At the r2SCAN+rVV10 level, Fd-3m LiGa(110) on Ia-3 Mg3P2(110) (remark: this method failed a lab check: work of separation) shows a W<sub>sep</sub> of 1.18 J/m2. According to r2SCAN+rVV10, the δ-NbN(100)/RbTbS<sub>2</sub>(10-14) interface (remark: this method failed a lab check: work of separation) has a W<sub>sep</sub> of 0.92 J/m2. At the r2SCAN with HSE06 band edges level, NbC on InP(001) (remark: this method failed a lab check: a barrier's change between two contacts on one III–V crystal; this method failed a lab check: a barrier's change between two nitrides or other such compounds on Si or Ge) shows a Φ<sub>Bn</sub> of 0.44 eV and a Φ<sub>Bp</sub> of 0.90 eV. According to r2SCAN+rVV10, the LiBr(110)/Ca<sub>3</sub>VN<sub>3</sub>(001) interface has a W<sub>sep</sub> of 0.69 J/m2, a smallest cross-interface atomic separation of 2.01 Å and an interface dipole potential step ΔV of 0.37 eV. According to r2SCAN+rVV10 with HSE06 band edges, the AlN(10−10)/NiAl(110) interface has a Φ<sub>Bn</sub> of 3.05 eV. At the r²SCAN level, GaN covered by Hf<sub>0.6</sub>Sc<sub>0.4</sub>O<sub>1.54</sub>N<sub>0.17</sub> (remark: a learned potential made the glass) shows an insulator density of 7.203 g cm⁻³ and an insulator's high-frequency relative permittivity ε<sub>∞</sub> of 4.436. At the HSE06 + spin-orbit coupling level, the Al<sub>0.6875</sub>Ga<sub>0.3125</sub>As<sub>0.5</sub>Sb<sub>0.5</sub>/In<sub>0.5625</sub>Al<sub>0.4375</sub>As interface (substrate: InP(001)) shows a conduction band offset E<sub>c</sub>(In<sub>0.5625</sub>Al<sub>0.4375</sub>As) − E<sub>c</sub>(Al<sub>0.6875</sub>Ga<sub>0.3125</sub>As<sub>0.5</sub>Sb<sub>0.5</sub>) of -0.610 eV, a valence band offset E<sub>v</sub>(Al<sub>0.6875</sub>Ga<sub>0.3125</sub>As<sub>0.5</sub>Sb<sub>0.5</sub>) − E<sub>v</sub>(In<sub>0.5625</sub>Al<sub>0.4375</sub>As) of 0.341 eV, a calculated band gap E<sub>g</sub> of Al<sub>0.6875</sub>Ga<sub>0.3125</sub>As<sub>0.5</sub>Sb<sub>0.5</sub> of 1.562 eV and a calculated band gap E<sub>g</sub> of In<sub>0.5625</sub>Al<sub>0.4375</sub>As of 1.293 eV. At the r2SCAN+rVV10 with HSE06 band edges level, the CuAlO<sub>2</sub>(01−12)/W(110) interface shows a Φ<sub>Bn</sub> of 1.93 eV.